First-principles data

compound, theory, remark, static dielectric constant
"ZnO-SnO₂-In₂O₃-Ga₂O₃ glass (16.7 mol% SnO₂, 7.2 mol% In₂O₃ and 3.9 mol% Ga₂O₃, balance ZnO)", r2SCAN, a learned potential made the glass, 13.7
In₀.₆₇Zn₀.₂₈Sn₀.₀₅O₁.₃₈₅ glass, r2SCAN, a learned potential made the glass, 15.4
Te₅₄Ga₃₀Ge₈Se₈ glass, r2SCAN, a learned potential made the glass, 16.5
Sn₀.₅₈Ga₀.₃₅In₀.₀₇O₁.₇₉ glass, r2SCAN, a learned potential made the glass, 13.5
MgO-doped SiO₂ glass (17 mol% MgO), r2SCAN, a learned potential made the glass, 4.65
Ge₀.₃As₀.₁Te₀.₆ glass, r2SCAN, a learned potential made the glass, 29.9
"Al₂O₃-TiO₂-Y₂O₃ glass (42.3 mol% Al₂O₃ and 11.5 mol% Y₂O₃, balance TiO₂)", r2SCAN, a learned potential made the glass, 15.2
La₀.₅₂Al₀.₄₈O₁.₅ glass, r2SCAN, a learned potential made the glass, 19.7
amorphous Hf62Si38 oxynitride with 20% N, r2SCAN, a learned potential made the glass, 14.5
Hf₀.₆₂Al₀.₃₈OxNy glass (N/(N+O) = 0.19), r2SCAN, a learned potential made the glass, 16.6
Hf₀.₅La₀.₃₉Si₀.₁₁OxNy glass (N/(N+O) = 0.26), r2SCAN, a learned potential made the glass, 22.1
"TiO₂-La₂O₃-Nb₂O₅-Al₂O₃ glass (14.6 mol% La₂O₃, 7 mol% Nb₂O₅ and 5.7 mol% Al₂O₃, balance TiO₂)", r2SCAN, a learned potential made the glass, 24.2
Si₀.₅₇Al₀.₃₅Zr₀.₀₈OxNy glass (N/(N+O) = 0.55), r2SCAN, a learned potential made the glass, 9.41
Te₆₃In₂₀Ge₁₇ glass, r2SCAN, a learned potential made the glass, 26.4
amorphous Ge15Se77Te8, r2SCAN, a learned potential made the glass, 10.8
H₀.₄₉Si₀.₄N₀.₁₁ glass (mass density 1.801 g cm⁻³), r2SCAN, a learned potential made the glass, 7.09
amorphous As27Ge25Ga18Se30, r2SCAN, a learned potential made the glass, 16.7
amorphous Ge12Se44Te44, r2SCAN, a learned potential made the glass, 22.5
Hf₀.₈₆Y₀.₁₄OxNy glass (N/(N+O) = 0.22), r2SCAN, a learned potential made the glass, 20.7
amorphous In53Sn27W20 oxide, r2SCAN, a learned potential made the glass, 15.6
amorphous Ge66Si19Nb15 oxide, r2SCAN, a learned potential made the glass, 6.00
"ZrO₂-Al₂O₃-SiO₂-HfO₂ glass (12.4 mol% Al₂O₃, 9 mol% SiO₂ and 7.9 mol% HfO₂, balance ZrO₂)", r2SCAN, a learned potential made the glass, 18.9
In₀.₉₂Sn₀.₀₈O₁.₅₄ glass, r2SCAN, a learned potential made the glass, 15.4
TiO₂-doped La₂O₃ glass (18.2 mol% TiO₂), r2SCAN, a learned potential made the glass, 25.4
Nb₂O₅-doped TiO₂ glass (17.6 mol% Nb₂O₅), r2SCAN, a learned potential made the glass, 25.6
amorphous Sn62In38 oxide, r2SCAN, a learned potential made the glass, 16.7
Hf₀.₄Si₀.₃₄Al₀.₂₆OxNy glass (N/(N+O) = 0.5), r2SCAN, a learned potential made the glass, 14.8
Zr₀.₄Hf₀.₃₉Al₀.₂₁OxNy glass (N/(N+O) = 0.07), r2SCAN, a learned potential made the glass, 20.5
amorphous Si66Al17Y17 oxynitride with 49% N, r2SCAN, a learned potential made the glass, 10.8
"SiO₂-La₂O₃-Y₂O₃-Al₂O₃ glass (14.2 mol% La₂O₃, 12.2 mol% Y₂O₃ and 8.8 mol% Al₂O₃, balance SiO₂)", r2SCAN, a learned potential made the glass, 11.6
Si₀.₆Al₀.₄OxNy glass (N/(N+O) = 0.6), r2SCAN, a learned potential made the glass, 8.75
Ta₂O₅/Lu₂O₃-doped ZrO₂ glass (12.2 mol% Ta₂O₅ and 4.1 mol% Lu₂O₃), r2SCAN, a learned potential made the glass, 21.1